Computed values

Crystal & Symmetry & Theory & Result \\
\hline
Cs2SrO2 & Ibam & r2SCAN meta-GGA & volume 26.9 Å³/atom \\
TlCaBr3 & Cmcm & r2SCAN+rVV10 & density 5.07 g/cm³; energy above competing phases -22 meV/atom; cohesive energy 3.59 eV/atom \\
orthorhombic Cu$_{3}$HoI$_{6}$ & Pmn2$_{1}$, No. 31 & r2SCAN meta-GGA & energy of formation -0.76 eV/atom \\
trigonal AgCsF$_{6}$Pb & P312, No. 149 & r2SCAN meta-GGA & volume 22.6 Å³/atom \\
WOBr4 & I4 & r2SCAN meta-GGA & electronic permittivity 6.09 \\
hexagonal BaCl$_{2}$ & - & r2SCAN+rVV10 & largest coupling of a longitudinal thickness vibration 3.1 %; largest longitudinal piezoelectric strain coefficient 12.8 pC/N; largest longitudinal piezoelectric stress coefficient 0.40 C/m²; largest longitudinal piezoelectric voltage coefficient 143.1 mV m/N; hydrostatic piezoelectric coefficient 0.0 pC/N; largest piezoelectric shear coefficient 25.5 pC/N \\
trigonal Hf$_{2}$N$_{3}$Sr & P$\bar{3}$m1, No. 164 & r2SCAN meta-GGA & volume 13.3 Å³/atom \\
orthorhombic CYZn$_{3}$ & Cmcm, No. 63 & r2SCAN meta-GGA & volume 15.6 Å³/atom \\